Within transition-state theory on r2SCAN+rVV10 (no better than guessing on published processes), the initial uptake of bis(ethylbenzene)molybdenum after the inhibitor ethanol (100 Pa; a layer with a one-molecule gap in each cell wherever it stays) on clean (110) surface of molybdenum in comparison with amorphous SiO2 bearing 4.1 OH per square nanometer (precursor partial pressure 10 Pa) (remark: this method missed its lab check on sticking probabilities; first steps on ideal surfaces, not a film's selectivity; one patch of a glass that a learned potential made; the limits are for a further step that takes 1 s or no time; the slab has a lower form; this approach missed its lab check on selectivity; uptake on Mo(110) is rough; uptake on SiO2 is rough) is found to have a lower limit of log10 of the uptake-rate ratio Mo(110)/SiO2 at 150 °C of 0.0, a lower limit of log10 of the uptake-rate ratio Mo(110)/SiO2 at 250 °C of -0.1, a lower limit of log10 of the uptake-rate ratio Mo(110)/SiO2 at 350 °C of -0.1, an orders of magnitude by which uptake on Mo(110) is faster than on SiO2 at 150 °C, upper limit of 1.5, an orders of magnitude by which uptake on Mo(110) is faster than on SiO2 at 250 °C, upper limit of 3.8 and an orders of magnitude by which uptake on Mo(110) is faster than on SiO2 at 350 °C, upper limit of 5.4.